DFT results

r2SCAN meta-GGA gives magnesium replacing titanium in C15 Co₂Ti (Fd3̄m) (1 in 8) a ΔE_sub of 1.04 eV.

DFT (PBEsol) gives gallium replacing aluminum (site 2 of 5) in Al₉NbTi₂ (C2/m) (1 in 27) a ΔE_sub of -0.04 eV.

r2SCAN meta-GGA gives nitrogen replacing oxygen (site 1 of 4) in SnSrO₃ (C222₁) (1 in 24) a ΔE_sub of 5.25 eV.

DFT (PBEsol) predicts that vanadium replacing titanium (site 2 of 3) in PdTi₅ (Cmmm) (1 in 20) has a ΔE_sub of 0.17 eV.

PET-MAD-S 1.6 (machine-learned potential) gives arsenic replacing tin in Sn₃Ti₅ (P6₃/mcm) (1 in 12) a ΔE_sub of -1.44 eV.

PET-OMat-S (machine-learned potential) predicts that osmium replacing iron in tau4-Al₃FeSi₂ (Pbcn) (1 in 4) has a ΔE_sub of -0.30 eV.

HSE06 hybrid DFT gives silicon replacing arsenic in Ga₄In₂As₃Sb₃ (P31m) (1 in 9) (remark: doubtful: it includes the strain energy of another functional's geometry) a ΔE_sub of 1.60 eV.

r2SCAN meta-GGA predicts that sulfur replacing phosphorus in NiAs-type AlP (P6₃/mmc) (1 in 24) has a ΔE_sub of -1.31 eV.

r2SCAN meta-GGA predicts that nickel replacing gold in Al₃Au₂Y₃ (P31m) (1 in 6) has a ΔE_sub of 0.93 eV.

r2SCAN meta-GGA predicts that antimony replacing titanium in Ti₂HfBa₃O₉ (P3̄m1) (1 in 6) has a ΔE_sub of 6.25 eV.

PET-OMat-S (machine-learned potential) predicts that Au substituting for Pt in SrMg2PtSi (I4mm) (1 in 5) has a ΔE_sub of 0.50 eV.

HSE06 hybrid DFT gives chlorine replacing boron in Ta₃B₂ (P4/mbm) (1 in 12) (remark: doubtful: it includes the strain energy of another functional's geometry) a ΔE_sub of 4.23 eV.